| formula | case | theory | remark | result |
|---|---|---|---|---|
| W-doped Σ7 (321)[-111] symmetric tilt grain boundary in fcc Cu | one impurity atom per 0.96 nm² | r²SCAN | not checked against measurements | segregation energy to the free surface, referenced to a substitutional solute in bulk Cu, most favourable site on either fracture surface (negative favours segregation) -0.48 eV |
| Sc at the coincidence interface of Cu(111) with bcc Ta(110) | one solute atom per 0.78 nm², matched at 14:10 surface cells, rotated by 10.2°, Ta strained by 3.1% and -2.7% | r²SCAN | not checked against measurements; an idealized interface, with no sites tried inside the Ta; the conductor would break within itself first | free-surface segregation energy E_seg (substitutional site in bulk Cu → Ta fracture surface, negative if bound) 0.00 eV |
| Mo segregant at the Ti-terminated Cu(111)/TiN(111) coincidence interface | solute coverage 1 atom per 0.66 nm², 4:3 coincidence cell, 30° rotation, TiN strained -2.4% and -2.4% | r²SCAN | not checked against measurements; an idealized interface, with no sites tried inside the TiN; the conductor would break within itself first | surface segregation energy, substitutional solute in bulk Cu to the TiN fracture surface, negative if bound 0.04 eV |